Computed values

LC-ωPBE predicts that tetragonal Ga2NP [P-4m2] has a calculated smallest direct gap of 5.061 eV.
HSE03 gives rhombohedral Al4AsInSb4 [R3m] a calculated smallest direct gap of 0.387 eV.
r2SCAN+D3(BJ) predicts that tetragonal AuCl2Li [I-42d] (using the LiAgCl2 cell parameters) has a calculated smallest direct gap of 1.489 eV.
r2SCAN+rVV10 predicts that rhombohedral Be4CdS4Se [R3m] has a calculated smallest direct gap of 1.247 eV.
DD-RSH-CAM gives trigonal Hf3SSe5 [P3m1] (under 2 GPa pressure) a calculated smallest direct gap of 2.001 eV.
PBEsol predicts that tetragonal B2NP [P-4m2] has a calculated smallest direct gap of 1.058 eV.
r2SCANh gives rhombohedral S8TiZr3 [R-3m] (under 4 GPa pressure) a calculated smallest direct gap of 0.776 eV.
HSE06 predicts that monoclinic At2BaH2O2Zn [Cm] has a calculated smallest direct gap of 3.242 eV.
HSE06 predicts that cubic F6PbSr [Fm-3m] has a calculated smallest direct gap of 6.103 eV.
TASK gives rhombohedral HgMgS4Zn2 [R3m] a calculated smallest direct gap of 2.137 eV.
DSH predicts that trigonal HfS6Se4Sn4 [P3m1] (+1.5% (0001) biaxial strain, out-of-plane dimension fixed) has a calculated smallest direct gap of 1.853 eV.
r2SCAN+D3(BJ)-ATM predicts that rhombohedral AgScSe2 [R3m] has a calculated smallest direct gap of 1.838 eV.